DFT results

| Compound | Space group | Case | Method | Longest Ti–neighbour distance in the first coordination sphere [Å] | Mean transverse strain ε<sub>trans</sub> [%] |
|---|---|---|---|---|---|
| TiRuNi<sub>3</sub>Al<sub>3</sub> | #38 | -1.6% strain applied along the [100] axis | r2SCAN | 2.963 | 0.470 |